First-principles data

## ZnPb3S4 (zinc lead sulfide) (Pm-3m, cubic)
SevenNet-l3i5 (machine-learned potential) results
elastic Debye temperature: 231.3 K

## K2Li2HfSe4 (C2/m)
DFT (PBEsol) results
elastic Debye temperature: 247.2 K